Calculated properties

formula, symmetry, case, method, result
Ag31CuS8O32Te8, R3, "gap: HSE06, wavelength: 589, thickness: 500", r2SCAN with independent particles and HSE06's gap, difference in optical absorption threshold between polarizations 0.12 eV; linear absorption coefficient at a wavelength of 589 nm 0.35 per μm; maximum theoretical power conversion efficiency (PCE) of a solar absorber layer 500 nm thick 13.5 %; independent-particle electronic dielectric constant 5.77
GdCa6NaF16, P-6m2, "gap: HSE06, wavelength: 589, thickness: 500", r2SCAN with independent particles and HSE06's gap, difference in optical absorption threshold between polarizations 0.05 eV; linear absorption coefficient at a wavelength of 589 nm 0.00 per μm; maximum theoretical power conversion efficiency (PCE) of a solar absorber layer 500 nm thick 0.0 %; independent-particle electronic dielectric constant 2.25; reciprocal dispersive power 109.6
SnCd24Mg5Se30, C2, "gap: own, wavelength: 589, thickness: 500", r2SCAN with independent particles and HSEsol's gap, difference in optical absorption threshold between polarizations 0.00 eV; linear absorption coefficient at a wavelength of 589 nm 3.24 per μm; maximum theoretical power conversion efficiency (PCE) of a solar absorber layer 500 nm thick 19.6 %; independent-particle electronic dielectric constant 6.15
WVAgO6, P-1, "gap: HSE06, wavelength: 380, thickness: 500", r2SCAN with independent particles and HSE06's gap, difference in optical absorption threshold between polarizations 0.20 eV; linear absorption coefficient at a wavelength of 380 nm 6.03 per μm; maximum theoretical power conversion efficiency (PCE) of a solar absorber layer 500 nm thick 6.0 %; independent-particle electronic dielectric constant 5.25
Al8AgY23O48, P1, "gap: HSE06, wavelength: 589, thickness: 500", r2SCAN with independent particles and HSE06's gap, difference in optical absorption threshold between polarizations 0.33 eV; linear absorption coefficient at a wavelength of 589 nm 0.00 per μm; maximum theoretical power conversion efficiency (PCE) of a solar absorber layer 500 nm thick 17.2 %; independent-particle electronic dielectric constant 3.70
Zn16ReP7N24, Pm, "gap: own, wavelength: 589, thickness: 500", r2SCAN with independent particles and r2SCANh's gap, difference in optical absorption threshold between polarizations 0.42 eV; linear absorption coefficient at a wavelength of 589 nm 0.02 per μm; maximum theoretical power conversion efficiency (PCE) of a solar absorber layer 500 nm thick 4.0 %; independent-particle electronic dielectric constant 5.10
LaDyO2Cl2, P4/nmm, "gap: HSE06, wavelength: 420, thickness: 500", r2SCAN+rVV10 with independent particles and HSE06's gap, difference in optical absorption threshold between polarizations 0.25 eV; linear absorption coefficient at a wavelength of 420 nm 0.00 per μm; maximum theoretical power conversion efficiency (PCE) of a solar absorber layer 500 nm thick 0.0 %; independent-particle electronic dielectric constant 3.91; reciprocal dispersive power 46.4
Ba7SrPb6Ti2O24, R32, "gap: HSE06, wavelength: 589, thickness: 500", r2SCAN with independent particles and HSE06's gap, difference in optical absorption threshold between polarizations 0.03 eV; linear absorption coefficient at a wavelength of 589 nm 0.02 per μm; maximum theoretical power conversion efficiency (PCE) of a solar absorber layer 500 nm thick 14.3 %; independent-particle electronic dielectric constant 5.29
Sr2SbAs3O12, P-31m, "gap: HSE06, wavelength: 589, thickness: 500", r2SCAN with independent particles and HSE06's gap, difference in optical absorption threshold between polarizations 0.19 eV; linear absorption coefficient at a wavelength of 589 nm 0.00 per μm; maximum theoretical power conversion efficiency (PCE) of a solar absorber layer 500 nm thick 0.0 %; independent-particle electronic dielectric constant 3.17; reciprocal dispersive power 55.0
MgBe2P2O8, C2/c, "gap: HSE06, wavelength: 589, thickness: 500", r2SCAN with independent particles and HSE06's gap, difference in optical absorption threshold between polarizations 0.28 eV; linear absorption coefficient at a wavelength of 589 nm 0.00 per μm; maximum theoretical power conversion efficiency (PCE) of a solar absorber layer 500 nm thick 0.0 %; independent-particle electronic dielectric constant 2.43; reciprocal dispersive power 92.6
KNbO2, P63/mmc, "gap: HSE06, wavelength: 589, thickness: 500", r2SCAN with independent particles and HSE06's gap, difference in optical absorption threshold between polarizations 0.31 eV; linear absorption coefficient at a wavelength of 589 nm 0.00 per μm; maximum theoretical power conversion efficiency (PCE) of a solar absorber layer 500 nm thick 13.1 %; independent-particle electronic dielectric constant 7.35
scandium pyrogermanate (Sc2Ge2O7), Fd-3m, "gap: HSE06, wavelength: 589, thickness: 500", r2SCAN with independent particles and HSE06's gap, difference in optical absorption threshold between polarizations 0.00 eV; linear absorption coefficient at a wavelength of 589 nm 0.00 per μm; maximum theoretical power conversion efficiency (PCE) of a solar absorber layer 500 nm thick 0.0 %; independent-particle electronic dielectric constant 3.96; reciprocal dispersive power 44.1
Zn3Be9As4Te6, C222, "gap: HSE06, wavelength: 589, thickness: 500", r2SCAN with independent particles and HSE06's gap, difference in optical absorption threshold between polarizations 0.44 eV; linear absorption coefficient at a wavelength of 589 nm 1.33 per μm; maximum theoretical power conversion efficiency (PCE) of a solar absorber layer 500 nm thick 16.3 %; independent-particle electronic dielectric constant 8.49
SnCa7Ge12O32, Cm, "gap: HSE06, wavelength: 589, thickness: 500", r2SCAN with independent particles and HSE06's gap, difference in optical absorption threshold between polarizations 0.07 eV; linear absorption coefficient at a wavelength of 589 nm 0.00 per μm; maximum theoretical power conversion efficiency (PCE) of a solar absorber layer 500 nm thick 1.3 %; independent-particle electronic dielectric constant 3.51; reciprocal dispersive power 29.7
Ti2Al6Mg6BaO20, R-3, "gap: HSE06, wavelength: 589, thickness: 500", r2SCAN+U with independent particles and HSE06's gap, difference in optical absorption threshold between polarizations 0.08 eV; linear absorption coefficient at a wavelength of 589 nm 0.00 per μm; maximum theoretical power conversion efficiency (PCE) of a solar absorber layer 500 nm thick 0.0 %; independent-particle electronic dielectric constant 3.30; reciprocal dispersive power 46.7
KZnP, P63/mmc, "gap: HSE06, wavelength: 589, thickness: 500", r2SCAN+rVV10 with independent particles and HSE06's gap, difference in optical absorption threshold between polarizations 1.17 eV; linear absorption coefficient at a wavelength of 589 nm 2.39 per μm; maximum theoretical power conversion efficiency (PCE) of a solar absorber layer 500 nm thick 24.7 %; independent-particle electronic dielectric constant 6.75